Calculations on interstitial O in a stack of amorphous HfO2 between Ti3AlC(001) electrodes (4.0 Å inside the electrode from interface 1, 7.2×10¹³ per cm²) with r2SCAN (remark: one site in one model; not checked against measurements) yield a formation energy at the Fermi energy of the electrode, using the O2 molecule as the chemical potential reference of -4.36 eV.

With r2SCAN, we obtain for the Al site occupied by La in a stack of amorphous Al2O3 between two W(110) contacts with an extra 6.2 O per nm² (within the amorphous Al2O3 layer, d = 9.5 Å from the electrode's outermost plane, interface 1, 5 O neighbours, 8.8×10¹³ cm^-2) (remark: one site in one model; includes a wider rearrangement of the stack; not checked against measurements) a formation energy at the electrode's Fermi level (against double hcp La and fcc Al) of -0.98 eV.